Simulation summary

a-Ta2O5 slab with 4.7 surface OH per nm², reaction [C6H5N]H* + Hf(NMe2)4 → [C6H5N]Hf(NMe2)3* + HNMe2 (Hf(NMe2)4 = tetrakis(dimethylamido)hafnium) at a full inhibitor layer of aniline (bound by aniline + OH* → C6H6N* + H2O; 3.9 per nm²), 1.27 nm² supercell, gas pressure 10 Pa | transition-state theory on rev-vdW-DF2//r2SCAN+rVV10 (remark: not checked against measurements; from a constrained structure, not a true saddle; one patch of a glass that a learned potential made; the slab has a lower form; with estimated vibrations) | log10 of the net rate per site in s⁻¹, ignoring competing reactions (150 °C): -21.4 | log10 of the net rate per site in s⁻¹, ignoring competing reactions (250 °C): -18.6 | log10 of the net rate per site in s⁻¹, ignoring competing reactions (350 °C): -16.7